Calculated properties

According to HSE06 + transition-state theory with r2SCAN prefactors, interstitial H in amorphous In-Ga-Zn oxide (In:Ga:Zn = 2:1:1) (171-atom sample no. 2) (remark: a learned potential made the glass; the activation energy is too high, to judge by measurements) has an activation energy Ea for diffusion of the defect with charge +1 between 100 and 400 °C of 1.17 eV and a log10 of the diffusion prefactor in cm²/s (charge +1, 100 to 400 °C) of -1.7.
According to HISS + transition-state theory with r2SCAN prefactors, an O vacancy in amorphous InGaZnO4 of low density (5.24 g/cm³) (168-atom sample no. 4) (remark: a learned potential made the glass; not checked against measurements) has an activation energy Ea for diffusion of the defect with charge +2 between 100 and 400 °C of 1.92 eV and a log10 of the diffusion prefactor in cm²/s (charge +2, 100 to 400 °C) of -2.4.